Calculated properties

## In₂AlAs₃ (space group I-4m2), (1 0 0) surface, 6.4 Å film
PBE results
conduction band minimum below the vacuum level: 4.60 eV

## FeSi-type ruthenium monosilicide, substitutional arsenic on the silicon site (AsSi), 1 in 16
PW91 results
remark: doubtful: it includes the strain energy of another functional's geometry
substitution energy: 1.30 eV